Calculated properties

With r2SCAN+rVV10, we obtain for a gain peak (mostly the Si-H stretch of SiH bonded to three Si; the lower in wavenumber of 2 such) in the infrared difference spectrum (after less before, reacting groups only, field normal to the surface, 20 cm-1 line width) of the step Si-H* + CoCp2 → Si-C5H5* + CoH(C5H5) on H/Si(100)-(2×1) at 1 ML coverage (one H on each dimerized Si) (cell covering 1.2 square nanometres) (remark: the product may have lower forms) a harmonic wavenumber of 2183 cm⁻¹.

Calculations on a Zn atom (neighbours O at 1.99, 2.00, 2.04, 2.10 and 2.29 Å; nearest metal Zn at 2.57 Å) in amorphous indium-zinc oxide (1:2 In:Zn) (quenched, defect-free, sample ID 6) with HSE06 ΔSCF on r2SCAN geometries (remark: not checked against measurements; a learned potential made the glass) yield a zinc 2p core-level binding energy minus its mean value in the film without defects of -0.01 eV.

With r2SCAN ΔSCF on r2SCAN+rVV10 geometries, we obtain for a C atom (bonded to 3 F and C; one of 2 alike) of intact adsorbed hexafluoroacetylacetone (enol) on amorphous Si2N2O with 1.7 NH2, 3.4 OH and 3.4 NH per nm² (coverage 0.85 per nm²) (remark: not checked against measurements; one small patch, and a learned potential made the glass; the surface is metastable, as it has a lower form; at best metastable, as a reacted form is lower) a C 1s BE shift relative to the free Hhfac molecule (C bonded to 3 F and C), 2-atom average of -1.57 eV, an initial-state part of the C 1s shift (relative to C bonded to 3 F and C in gaseous Hhfac, a mean over 2 such atoms) of -0.65 eV and a final-state (screening) part of the C 1s shift (relative to C bonded to 3 F and C in gaseous Hhfac, a mean over 2 such atoms) of -0.92 eV.

Calculations on the band of the antisymmetric deformation of CH3 bonded to N (the lower in wavenumber of 2 such; 2 modes per cell) at the reacting site before the step SiMe3* → SiMe2* + Me* (earlier: SiMe3(NMe2) dissociates at its bond to NMe2) on bare Ir(111) (1.0 nm² cell) with rev-vdW-DF2 (remark: such values missed their lab check in r2SCAN+rVV10) yield a harmonic vibrational frequency (intensity-weighted average) of 1360 cm⁻¹.

Calculations on Ti on W's site in 2H-WS2 (space group P63/mmc) (net spin 1 μB at charge -1 and 0 μB at charge -2) with DD-r2SCAN (remark: an unsure charge correction; such values missed their lab check) yield a reorganisation energy λ for q = -1, starting at the q = -2 equilibrium geometry of 0.02 eV, a Huang–Rhys factor in charge state -1, starting from the geometry of charge state -2 of 0.95, an accepting-mode phonon energy ħΩ for charge state -1, along the -1/-2 configuration coordinate of 18 meV, a reorganisation energy λ for q = -2, starting at the q = -1 equilibrium geometry of 0.02 eV, a Huang–Rhys factor in charge state -2, starting from the geometry of charge state -1 of 0.98 and an accepting-mode phonon energy ħΩ for charge state -2, along the -1/-2 configuration coordinate of 18 meV.

With optB86b-vdW, we obtain for a vertically stacked bilayer of PtSSe over SnS$_{2}$ (PtSSe ordered Se-Pt-S from below) in AbC BcA stacking (stacking sequence read from the bottom up, capital letters denote anions, lattice-matched by strain) (remark: not checked against measurements; sensitive to the choice of valence shells) a total energy referenced to the AbC AbC stacking order of -3.88 meV per unit cell and a van der Waals gap (distance between facing atomic planes) of 2.962 Å.

With r2SCAN+rVV10, we obtain for the band of the bend of CH bonded to two C and Ru (mixed with the bend of OH bonded to two Al; the 5th highest in wavenumber of 5 such; 5 modes per cell) at the reacting site after the step O-H* + Ru(EtCp)2 → O-Ru(EtCp)* + EtCpH on OH-terminated α-Al$_{2}$O$_{3}$(0001) with 15.3 bridging OH nm⁻² (cell covering 1.4 square nanometres) (remark: such values missed their lab check in r2SCAN+rVV10; the product may have lower forms) a harmonic vibrational frequency (intensity-weighted average) of 810 cm⁻¹.

With HSE06, we obtain for substitutional P on the Si site near the Si(001) surface covered with Si$_{4}$O$_{5}$N$_{2}$ (distance from interface 1 into the Si: 7.7 Å) (remark: one site in one model; shallow levels aren't counted) an equilibrium charge state for any Fermi level position in the Si gap of 1 e.

Calculations on the complex formed by a substitutional Sn atom and a C vacancy in cubic carbon (space group Fd$\bar{3}$m, No. 227) (charge -1, spin 1/2, about C2h symmetry, nucleus: C with 4 C at 1.51 to 1.55 Å, 1.51 Å from the atom with the most spin, mean of 4 alike) with r2SCAN on HSE06 geometries yield a N↑ − N↓ in the atom's Voronoi cell of -0.002 electrons.

With LAK on r2SCAN geometries, we obtain for an O atom (bonded to 3 Ga; 2.99 Å from the defect) at an O vacancy with one H 4.2 Å away (charge -1; as H on metal; the missing O was bonded to 2 In, 1 Ga and 1 Zn; the metals nearest to the vacant site are In at 1.6 Å, In at 2.0 Å, Zn at 2.2 Å, Ga at 3.3 Å and Ga at 3.4 Å) in amorphous InGaZnO$_{4}$ (remark: such values missed their lab check; a learned potential made the glass; metals trap two of the electrons, and in HSE06 such forms are almost never as stable as charge +1) a ¹⁷O QCC (C_Q) of 5.38 MHz.

With HSE06-D3(BJ)//r2SCAN+rVV10, we obtain for the etch step (*N)2(*NH)Si(NH2) + HF(g) + HF(g) → (*N)2SiF(NH2)···*NH2 + HF(g) (HF adding across the Si-N back bond (to *NH), with a second HF as the proton's relay) on Si$_{3}$N$_{4}$ (amorphous, surface NH$_{2}$: 4.3 nm⁻², surface NH: 4.3 nm⁻²) (Si with initial-state bonds to N at 1.71, 1.71, 1.81 and 1.85 Å, in a 1.16 nm² cell) (remark: r2SCAN+rVV10 missed its lab check on barriers; a higher saddle may lie on the way; its edge-sharing tetrahedra may be unusually reactive; one patch of a glass that a learned potential made; one site of one small amorphous model; other bonds change too; the saddle covers only a later part of the step; the surface is metastable, as it has a lower form) a TS energy relative to isolated reactants of -0.56 eV.

Calculations on a Zn atom (bonded to 4 O; 3.30 Å from the defect) at interstitial H (charge -1; as H on metal; nearest metals Zn at 1.6 Å, Zn at 1.9 Å, Zn at 2.1 Å, Zn at 3.0 Å and Zn at 3.1 Å) in amorphous indium-zinc oxide (1:5 In:Zn) with HSE06 on r2SCAN geometries (remark: such values missed their lab check; a learned potential made the glass; usually not the lowest form at this charge) yield a ⁶⁷Zn quadrupole coupling C_Q (eQV_zz/h) of -22.6 MHz.